DFT results

compound; symmetry; system; theory; result
trigonal HgSnSeTe; No. 156; -; rVV10; density of electronic states g(E) within roughly 0.2 eV on either side of the Fermi level 0.254 states/eV per atom
Mg4Pt2Ag; R-3m; -; HSE06; density of electronic states g(E) within roughly 0.2 eV on either side of the Fermi level 0.279 states/eV per atom
LaZr; Pm-3m; on the lattice of LaIn; HSEsol; "density of electronic states g(E) within roughly 0.2 eV on either side of the Fermi level 1.044 states/eV per atom; average Fermi velocity 3.490 10⁵ m/s"
Mn4CuGaC2; P-6m2; -; PBEsol; "density of electronic states g(E) within roughly 0.2 eV on either side of the Fermi level 0.537 states/eV per atom; DOS spin polarization near E_F -15.00 %; largest local magnetic moment (spin contribution) 2.242 Bohr magnetons"
rhombohedral CoAg; No. 166; +1.6% (0001) biaxial strain; r2SCAN-L; "density of electronic states g(E) within roughly 0.2 eV on either side of the Fermi level 0.682 states/eV per atom; average Fermi velocity 4.544 10⁵ m/s; DOS spin polarization near E_F -59.21 %; largest local magnetic moment (spin contribution) 1.844 Bohr magnetons"
NpTe; Fm-3m; -; OFR2; "density of electronic states g(E) within roughly 0.2 eV on either side of the Fermi level 2.441 states/eV per atom; average Fermi velocity 1.228 10⁵ m/s; DOS spin polarization near E_F 80.37 %; largest local magnetic moment (spin contribution) 4.103 Bohr magnetons"
rhombohedral HgCoS₂; No. 166; -; mBEEF; "density of electronic states g(E) within roughly 0.2 eV on either side of the Fermi level 0.551 states/eV per atom; average Fermi velocity 4.082 10⁵ m/s"
W2CoAl3; R-3m; -1.5% biaxial strain in the (0001) plane; r2SCAN; "density of electronic states g(E) within roughly 0.2 eV on either side of the Fermi level 0.275 states/eV per atom; energy difference ΔE with respect to the unstrained lattice 9.091 meV/atom; average in-plane normal stress (+ tensile, − compressive) -7.157 GPa"
Fe6GaCd; P4/mmm; on the lattice of Fe6GaIn; PBEsol; "density of electronic states g(E) within roughly 0.2 eV on either side of the Fermi level 0.716 states/eV per atom; DOS spin polarization near E_F -39.10 %; arithmetic mean of the Voigt and Reuss shear moduli 54.59 GPa; Hill Young's modulus E_H 147.6 GPa; second-order elastic constant C11 192.2 GPa; second-order elastic constant C12 158.1 GPa"
LiAu5; P2/m; -; PBEsol; density of electronic states g(E) within roughly 0.2 eV on either side of the Fermi level 0.254 states/eV per atom
orthorhombic PtCo₂PdNi₄; No. 47; -; PBEsol; "density of electronic states g(E) within roughly 0.2 eV on either side of the Fermi level 1.444 states/eV per atom; DOS spin polarization near E_F -76.10 %; largest local magnetic moment (spin contribution) 1.785 Bohr magnetons"
tetragonal YAu₂GaAl; No. 129; +1.6% (001) biaxial strain, out-of-plane dimension fixed; r2SCAN; "density of electronic states g(E) within roughly 0.2 eV on either side of the Fermi level 0.441 states/eV per atom; average in-plane normal stress (+ tensile, − compressive) 3.416 GPa"
Nb3B4; Immm; +1.2% uniaxial strain along [100]; r2SCAN; "density of electronic states g(E) within roughly 0.2 eV on either side of the Fermi level 0.276 states/eV per atom; energy difference ΔE with respect to the unstrained lattice 2.317 meV/atom; axial stress under uniaxial loading (tensile positive) 5.956 GPa"
tetragonal SrAuBi; No. 109; -; HISS+SOC; density of electronic states g(E) within roughly 0.2 eV on either side of the Fermi level 0.230 states/eV per atom
orthorhombic MoWGe₄; No. 65; 12 GPa; r2SCAN; density of electronic states g(E) within roughly 0.2 eV on either side of the Fermi level 0.149 states/eV per atom
Ni3N; P6322; -; PBEsol; "density of electronic states g(E) within roughly 0.2 eV on either side of the Fermi level 0.598 states/eV per atom; arithmetic mean of the Voigt and Reuss shear moduli 83.64 GPa; Hill Young's modulus E_H 223.9 GPa; second-order elastic constant C11 331.2 GPa; second-order elastic constant C12 178.9 GPa; second-order elastic constant C13 184.5 GPa"
SrRh2SiGe; I4mm; -; MS1; density of electronic states g(E) within roughly 0.2 eV on either side of the Fermi level 0.267 states/eV per atom
Li2CaGe; Fm-3m; -; PBEsol; "density of electronic states g(E) within roughly 0.2 eV on either side of the Fermi level 0.071 states/eV per atom; arithmetic mean of the Voigt and Reuss shear moduli 30.65 GPa; Hill Young's modulus E_H 73.22 GPa; second-order elastic constant C11 71.58 GPa; second-order elastic constant C12 24.16 GPa; second-order elastic constant C44 36.38 GPa"
HfTaSeTe3; Pm; +2% biaxial strain in the (001) plane, other dimensions held; r2SCAN+rVV10; "density of electronic states g(E) within roughly 0.2 eV on either side of the Fermi level 0.457 states/eV per atom; energy difference ΔE with respect to the unstrained lattice 7.711 meV/atom; average in-plane normal stress (+ tensile, − compressive) 2.110 GPa"
monoclinic MnFe₃PtNi; No. 6; -; PBEsol; "density of electronic states g(E) within roughly 0.2 eV on either side of the Fermi level 1.267 states/eV per atom; DOS spin polarization near E_F 16.35 %; largest local magnetic moment (spin contribution) 2.498 Bohr magnetons"
SrCaPt2Al6; Amm2; -; M11-L; density of electronic states g(E) within roughly 0.2 eV on either side of the Fermi level 0.417 states/eV per atom
Hf₂TlC MAX phase; -; +3% uniaxial strain parallel to [0001]; v2-sregTM; density of electronic states g(E) within roughly 0.2 eV on either side of the Fermi level 0.239 states/eV per atom
L10 VIr; P4/mmm; -; PBEsol; "density of electronic states g(E) within roughly 0.2 eV on either side of the Fermi level 1.078 states/eV per atom; average Fermi velocity 4.486 10⁵ m/s; arithmetic mean of the Voigt and Reuss shear moduli 134.1 GPa; Hill Young's modulus E_H 350.4 GPa; second-order elastic constant C11 541.0 GPa; second-order elastic constant C12 127.4 GPa"
hexagonal iron monoselenide; No. 194; -; v2-sregTM; "density of electronic states g(E) within roughly 0.2 eV on either side of the Fermi level 1.002 states/eV per atom; average Fermi velocity 2.973 10⁵ m/s; DOS spin polarization near E_F -37.18 %; largest local magnetic moment (spin contribution) 2.071 Bohr magnetons"